Computed values

| Formula | Space group | Theory | Effective mass of electrons [m_0] |
|---|---|---|---|
| Ca2AsH | P4/nmm, #129 | PBEsol | 0.57 |
| In2PSb | I-42d, #122 | HISS | 0.06 |